DFT-r2SCAN predicts that MgMn2 (P6_3/mmc) has a formation energy from the elements of 0.0 eV atom⁻¹.
r2SCAN+U, with a whole hole predicts that Cu6CrO8Br (Fm-3m) (element: O, hole: whole) has a r2SCAN+U O K-edge XANES first-peak cross-section of 0.815 Mb.
linear response in r2SCAN gives Ca2Pd6Be (Fm-3m) an EPC constant λ (r2SCAN, SOC-corrected where applicable) of 0.13.
r2SCAN+U gives AlMoO3 (P21/m) (remark: without scattering by spins) a κph,a (300 K, r2SCAN+U BTE) of 26.53 W/(m K), a lattice contribution to the thermal conductivity along b at 300 K (Peierls–Boltzmann equation, r2SCAN with a Hubbard U correction) of 44.33 W/(m K), a c-axis lattice thermal conductivity at 300 K from the Boltzmann transport equation with r2SCAN+U of 16.71 W/(m K), a phonon thermal conductivity κph in the direction where it is highest, from the Boltzmann equation with r2SCAN+U at 300 K of 44.33 W/(m K) and an average lattice thermal conductivity of the isotopically pure crystal at 300 K (BTE, r2SCAN+U) of 30.72 W/(m K).
QSGW with the vertex gives Y3Si6N11 (P4bm) a QP energy gap at the vertex-corrected QSGW level of 5.50 eV and a lowest direct QP bandgap (QSGW incl. vertex correction) of 5.62 eV.
vdW-DF-cx gives Ba2Zn (I4/mmm) a calculated energy band gap of 0.0 eV.
Boltzmann equation in r2SCAN+U gives CuMg30MnO32 (P4/mmm) (temperature: 300) a mean relative phonon linewidth at 300 K (BTE, r2SCAN+U) of 1.11 %.
DFT-r2SCAN predicts that a (13-3) slab of Mg3SeS2 (Cc) has a surface energy σ of 0.6 J/m^2.
HISS predicts that BaSn2O3 (Cmcm) has a calculated HISS band gap of 2.57 eV and a calculated difference between the lowest direct and fundamental band gaps (E_dir − Eg) in HISS of 0.29 eV.
DFT-r2SCAN predicts that Sc2NiAs (Amm2) has a calculated energy band gap of 0.0 eV.
Boltzmann equation in r2SCAN predicts that Cd4ZnO5 (R3m) has a relative coherence contribution to the lattice thermal conductivity at 300 K (BTE, r2SCAN) of 3.75 %, a max/min LTC anisotropy at 300 K (DFT-r2SCAN + BTE) of 1.63, a minimum over directions of the lattice thermal conductivity κl at 300 K from r2SCAN Boltzmann transport of 4.43 W/(m K), an average phonon broadening relative to mode frequency at 300 K from the BTE with the r2SCAN functional of 2.43 % and an avg. lattice thermal conductivity (LTC) at 300 K with the r2SCAN meta-GGA of 6.29 W/(m K).
Meep, on r2SCAN gives Li4CaZn2 (R-3m) a wire-grid extinction ratio (ER) at λ = 193 nm of -2.6 dB and a wire grid polarizer transmission (193 nm) of 13 %.
DFT-r2SCAN predicts that In2Ge2O7 (P2_1) (without spin polarization) has a ρ of 5.73 g/cm³ and a cohesive energy per atom of 4.78 eV atom⁻¹.
DFT-r2SCAN gives LiCa4In3 (Im-3m) a bulk modulus B of 34 GPa.
DFT-HSE06 predicts that Tb2TeS2 (Immm) (remark: 4f levels left out) has a calculated energy band gap of 2.6 eV.
DFT-r2SCAN gives YbPd3 (Pm-3m) a formation energy from the elements of -0.7 eV atom⁻¹.